Calculated properties

| Crystal | Symmetry | Case | Method | Remark | Result |
|---|---|---|---|---|---|
| Co$_{5}$Ni(10-10) surface | P-62m | thickness t = 7.4 Å | BEEF-vdW | doubtful | spin polarization around the Fermi energy -77.68 % |
| FeCo4Ga3 | P4/mmm | - | r²SCAN+rVV10 | doubtful | spin polarization around the Fermi energy 18.27 % |
| ScV2B6 | P6/mmm | Mn substituting for V, 1 in 12 | r2SCAN | doubtful | spin polarization around the Fermi energy 1.62 %; total spin moment m$_{s}$ of the cell 4.584 μ_B; maximum local spin moment 3.271 μ_B |
| FeRhPdZn | F-43m | (110) surface, 8.4 Å film | LDA | doubtful | spin polarization around the Fermi energy -62.47 % |
| MnCu$_{2}$Al Heusler alloy(110) surface | Fm-3m | thickness t = 4.1 Å | PBEsol | doubtful | spin polarization around the Fermi energy -3.01 % |
| TaRh$_{7}$ | Fm-3m | Fe incorporated on the Rh sublattice (next to 12 Rh), substituted fraction x = 1/28 | HSE06 | doubtful: the result may have an error that comes from the set-up or the analysis | spin polarization around the Fermi energy 12.41 %; total spin moment m$_{s}$ of the cell 1.721 μ_B |
| CoPt$_{3}$(110) surface | Pmmm | thickness t = 6.6 Å | LDA | doubtful | spin polarization around the Fermi energy -32.13 % |
| Fe$_{3}$Te$_{8}$ | R-3 | Ni incorporated on the Fe sublattice, substituted fraction x = 1/9 | optPBE-vdW | doubtful | spin polarization around the Fermi energy -38.65 % |
| MgMnAu$_{2}$ | - | (110)-cut slab, thickness ≈ 9 Å, Cd substituted for the outermost Mg | N12 | doubtful | spin polarization around the Fermi energy -31.34 % |
| Zr3VTe8 | R-3m | sheet, 2 layers | r²SCAN+D3(BJ) | doubtful: the cells may be in different spin or electronic states, so their differences needn't come from the stated change | spin polarization around the Fermi energy 65.10 %; maximum local spin moment 1.984 μ_B |
| VIrCoAl | F-43m | - | r²SCAN+rVV10 | doubtful: the average over energy may be far from the value at the Fermi level itself, and can even change the other way | spin polarization around the Fermi energy 91.60 % |
| GdH3 | P-3c1 | neutral H vacancy (9-fold site), 24-atom cell | r2SCAN | doubtful | spin polarization around the Fermi energy 61.49 % |
| Y$_{2}$TiNbSi$_{2}$ | P-4m2 | neutral Si-site vacancy, simulation box of 24 atoms | r2SCAN | doubtful: the cells may be in different spin or electronic states, so their differences needn't come from the stated change | spin polarization around the Fermi energy 18.28 %; total spin moment m$_{s}$ of the cell 5.074 μ_B |
| FeRh$_{2}$Al$_{8}$ | - | (001)-cut slab, thickness ≈ 11 Å, indices referred to the ordered cell, Ga substituted for the outermost Al | PBEsol | doubtful | spin polarization around the Fermi energy 19.59 % |
| Hf$_{2}$VS$_{4}$Te$_{2}$ | C2/m | freestanding sheet, layer count 2 | r²SCAN+D3(BJ) | - | spin polarization around the Fermi energy 66.23 %; maximum local spin moment 1.571 μ_B |
| Ni$_{4}$AuIn | F-43m | neutral Ni-site vacancy, simulation box of 24 atoms | AM05 | doubtful | spin polarization around the Fermi energy -11.20 %; total spin moment m$_{s}$ of the cell 2.171 μ_B |
| copper(II) aluminate spinel | - | neutral Cu-on-Al antisite defect, simulation box of 28 atoms | N12 | - | spin polarization around the Fermi energy -39.20 %; total spin moment m$_{s}$ of the cell 2.135 μ_B; maximum local spin moment 0.504 μ_B |
| Zr2Co12P7 | P-6 | Se substituting for P (site 1 of 3), 1 in 14 | PBEsol | doubtful: the average over energy may be far from the value at the Fermi level itself, and can even change the other way | spin polarization around the Fermi energy -6.55 % |
| Co$_{3}$CdN | Pm-3m | O incorporated on the N sublattice, substituted fraction x = 1/7 | r2SCAN | - | spin polarization around the Fermi energy -63.60 % |
| BiNiF6 | R-3 | Zn substituting for Ni, 1 in 4 | r²SCAN+rVV10 | doubtful | spin polarization around the Fermi energy 19.42 % |
| CaCuP$_{2}$ | - | (100)-cut slab, thickness ≈ 10 Å, indices referred to the ordered cell, Y substituted for the outermost Ca | r2SCAN | - | spin polarization around the Fermi energy 13.87 %; maximum local spin moment 0.068 μ_B |
| MnAu$_{8}$Cu$_{2}$ | - | (110)-cut slab, thickness ≈ 8 Å, indices referred to the ordered cell, Ag substituted for the outermost Au | r2SCAN | doubtful | spin polarization around the Fermi energy 2.01 % |
| NdScGe(001) surface | I4/mmm | thickness t = 7.9 Å | PBEsol | - | spin polarization around the Fermi energy 85.16 %; maximum local spin moment 3.417 μ_B |
| Y$_{6}$CuBi$_{2}$ | P31m | - | PBEsol | - | spin polarization around the Fermi energy -2.25 %; maximum local spin moment 0.221 μ_B |
| Rb$_{3}$NiO$_{2}$(100) surface | P4$_{2}$/mnm | thickness t = 6.2 Å | PBEsol | doubtful | spin polarization around the Fermi energy -84.32 % |
| HoRh$_{2}$B$_{2}$C(100) surface | I4/mmm | thickness t = 3.7 Å | PBEsol | not the ground state | spin polarization around the Fermi energy -57.51 %; maximum local spin moment 3.596 μ_B |
| CrSnO$_{2}$ | P6$_{3}$/mmc | - | HSE06 | - | spin polarization around the Fermi energy 3.52 %; maximum local spin moment 2.666 μ_B |
| Hf$_{5}$Fe$_{4}$Pd(101) surface | P4/mmm | thickness t = 9.1 Å | HSE06 | doubtful | spin polarization around the Fermi energy 9.01 % |
| Rh$_{2}$NiGe(110) surface | Fm-3m | thickness t = 4.2 Å | vdW-DF-C09 | doubtful | spin polarization around the Fermi energy -53.48 % |
| MnFe2Ni3 | Amm2 | (010) surface, 5.2 Å film | LDA | doubtful | spin polarization around the Fermi energy -37.55 % |
| gadolinium tritelluride | - | I incorporated on the Te sublattice (6-fold site) in a sheet, substituted fraction x = 1/24 | r2SCAN | doubtful | spin polarization around the Fermi energy 2.08 % |
| MnCoNi$_{2}$ | P4/mmm | - | PBEsol | doubtful | spin polarization around the Fermi energy 19.59 % |